| Crystal | Space group | Functional | Direct optical absorption coefficient α at λ = 589 nm [per μm] | Maximum theoretical PV efficiency for a 0.5-micrometer-thick absorber (direct absorption only) [%] |
|---|---|---|---|---|
| cubic perovskite strontium manganese trioxide | - | r²SCAN+U shifted to the HSE06 gap | 0.049 | 12.7 |
| In8As7P | F-43m | r²SCAN+rVV10 shifted to the HSE06 gap | 9.9 | 15.3 |
| K4U3PuO12 | No. 229 | r²SCAN+U shifted to the HSE06 gap | 0.00 | 0.6 |
| CuAl5Se8 | No. 216 | r²SCAN shifted to the HSE06 gap | 2.8 | 22.5 |
| PbGeO3 (lead metagermanate) | No. 221 | r²SCAN shifted to the HSE06 gap | 0.00 | 0.5 |
| Cs2PaUS6 | No. 225 | r²SCAN+rVV10 shifted to the HSE06 gap | 18 | 29.7 |
| MoSAt | No. 216 | r²SCAN+rVV10 shifted to the HSE06 gap | 4.2 | 15.1 |
| Cs3NaV2Cl9 | No. 12 | r²SCAN+U+rVV10 shifted to the HSE06 gap | 0.29 | 1.4 |